Computed values

When Al4Au4Pd5 (I4/m, No. 87) is calculated with DFT-r2SCAN, the zz component of the Al electric-field-gradient tensor in its principal axis system is 1.40 ×10²¹ V/m², the quadrupole asymmetry parameter for aluminum is 0.07, the magnitude of e²qQ/h at the Al site is 4.97 MHz and the highest zero-field quadrupole resonance frequency of the Al nuclei is 1.49 MHz. When Ge2SeTe3Y6 (C2/m, No. 12) is calculated with r²SCAN+rVV10, the zz component of the Ge electric-field-gradient tensor in its principal axis system is 0.71 ×10²¹ V/m², the quadrupole asymmetry parameter for germanium is 0.66, the magnitude of e²qQ/h at the Ge site is 3.38 MHz, the highest zero-field quadrupole resonance frequency of the Ge nuclei is 0.542 MHz, the zz component of the Se electric-field-gradient tensor in its principal axis system is -1.05 ×10²¹ V/m² and the quadrupole asymmetry parameter for selenium is 0.99. When CeMg2N4Ti (Pmn2_1, No. 31) is calculated with DFT-r2SCAN, the zz component of the Ti electric-field-gradient tensor in its principal axis system is 4.56 ×10²¹ V/m², the quadrupole asymmetry parameter for titanium is 0.53, the magnitude of e²qQ/h at the Ti site is 27.2 MHz and the highest zero-field quadrupole resonance frequency of the Ti nuclei is 5.66 MHz. When FeGa3Ge2Hf3 (P-62m, No. 189) is calculated with DFT-r2SCAN, the zz component of the Hf electric-field-gradient tensor in its principal axis system is -5.44 ×10²¹ V/m², the quadrupole asymmetry parameter for hafnium is 0.03, the magnitude of e²qQ/h at the Hf site is 443 MHz, the highest zero-field quadrupole resonance frequency of the Hf nuclei is 95.0 MHz, the zz component of the Fe electric-field-gradient tensor in its principal axis system is -0.45 ×10²¹ V/m² and the quadrupole asymmetry parameter for iron is 0.86. When RbPbAsCl6 (P312) is calculated with r²SCAN+rVV10, the zz component of the Rb electric-field-gradient tensor in its principal axis system is -0.74 ×10²¹ V/m², the quadrupole asymmetry parameter for rubidium is 0.00, the magnitude of e²qQ/h at the Rb site is 2.40 MHz, the highest zero-field quadrupole resonance frequency of the Rb nuclei is 1.20 MHz, the zz component of the Pb electric-field-gradient tensor in its principal axis system is 7.25 ×10²¹ V/m² and the quadrupole asymmetry parameter for lead is 0.00. When K2NpO6Rb3 (C2/m, No. 12) is calculated with DFT-r2SCAN, the zz component of the K electric-field-gradient tensor in its principal axis system is 3.71 ×10²¹ V/m², the quadrupole asymmetry parameter for potassium is 0.09, the magnitude of e²qQ/h at the K site is 5.41 MHz, the highest zero-field quadrupole resonance frequency of the K nuclei is 2.71 MHz, the zz component of the Np electric-field-gradient tensor in its principal axis system is -4.04 ×10²¹ V/m² and the quadrupole asymmetry parameter for neptunium is 0.50. When Ag2GaInSc4 (R-3m, No. 166) is calculated with DFT-r2SCAN, the zz component of the Ag electric-field-gradient tensor in its principal axis system is 0.03 ×10²¹ V/m², the zz component of the In electric-field-gradient tensor in its principal axis system is 0.04 ×10²¹ V/m², the quadrupole asymmetry parameter for indium is 0.00, the magnitude of e²qQ/h at the In site is 0.779 MHz, the highest zero-field quadrupole resonance frequency of the In nuclei is 0.130 MHz and the zz component of the Ga electric-field-gradient tensor in its principal axis system is -0.41 ×10²¹ V/m². We ran DFT-r2SCAN on SrAgAs (P63/mmc) and found that its zz component of the As electric-field-gradient tensor in its principal axis system is -8.87 ×10²¹ V/m², its quadrupole asymmetry parameter for arsenic is 0.00, its magnitude of e²qQ/h at the As site is 66.7 MHz and its highest zero-field quadrupole resonance frequency of the As nuclei is 33.4 MHz. When AcNiZn2 (Cmcm, No. 63) is calculated with DFT-r2SCAN, the zz component of the Zn electric-field-gradient tensor in its principal axis system is 4.49 ×10²¹ V/m², the quadrupole asymmetry parameter for zinc is 0.24, the magnitude of e²qQ/h at the Zn site is 13.2 MHz and the highest zero-field quadrupole resonance frequency of the Zn nuclei is 3.93 MHz. When AgS2Ti (P6_3/mmc, No. 194) is calculated with DFT-r2SCAN, the zz component of the Ag electric-field-gradient tensor in its principal axis system is -16.7 ×10²¹ V/m², the quadrupole asymmetry parameter for silver is 0.00, the zz component of the Ti electric-field-gradient tensor in its principal axis system is -3.12 ×10²¹ V/m², the quadrupole asymmetry parameter for titanium is 0.00, the magnitude of e²qQ/h at the Ti site is 18.6 MHz and the highest zero-field quadrupole resonance frequency of the Ti nuclei is 3.99 MHz. We ran r²SCAN+rVV10 on Ge2PTe3Y6 (C2/m, No. 12) and found that its zz component of the Ge electric-field-gradient tensor in its principal axis system is 0.88 ×10²¹ V/m², its quadrupole asymmetry parameter for germanium is 0.57, its magnitude of e²qQ/h at the Ge site is 4.17 MHz, its highest zero-field quadrupole resonance frequency of the Ge nuclei is 0.677 MHz, its zz component of the P electric-field-gradient tensor in its principal axis system is -0.58 ×10²¹ V/m² and its quadrupole asymmetry parameter for phosphorus is 0.37. When F2S3SnSr2 (Pnma, No. 62) is calculated with DFT-r2SCAN, the zz component of the F electric-field-gradient tensor in its principal axis system is -0.24 ×10²¹ V/m² and the quadrupole asymmetry parameter for fluorine is 0.06. When BaF5Pu (P4/mmm, No. 123) is calculated with r²SCAN+U, the zz component of the Ba electric-field-gradient tensor in its principal axis system is 2.56 ×10²¹ V/m², the quadrupole asymmetry parameter for barium is 0.04, the magnitude of e²qQ/h at the Ba site is 14.6 MHz and the highest zero-field quadrupole resonance frequency of the Ba nuclei is 7.30 MHz. We ran DFT-r2SCAN on Ga3V12Zn (Pmmm, No. 47) and found that its zz component of the Zn electric-field-gradient tensor in its principal axis system is -0.18 ×10²¹ V/m², its quadrupole asymmetry parameter for zinc is 0.64, its magnitude of e²qQ/h at the Zn site is 0.517 MHz and its highest zero-field quadrupole resonance frequency of the Zn nuclei is 0.145 MHz. We ran r²SCAN+U on Mn23FeO32 (P-1) and found that its zz component of the Fe electric-field-gradient tensor in its principal axis system is 7.35 ×10²¹ V/m² and its quadrupole asymmetry parameter for iron is 0.68. We ran DFT-r2SCAN on Nb2Pd9Zr (I4/mmm, No. 139) and found that its zz component of the Zr electric-field-gradient tensor in its principal axis system is -4.30 ×10²¹ V/m², its quadrupole asymmetry parameter for zirconium is 0.00, its magnitude of e²qQ/h at the Zr site is 18.3 MHz, its highest zero-field quadrupole resonance frequency of the Zr nuclei is 5.48 MHz, its zz component of the Nb electric-field-gradient tensor in its principal axis system is -3.45 ×10²¹ V/m² and its quadrupole asymmetry parameter for niobium is 0.00.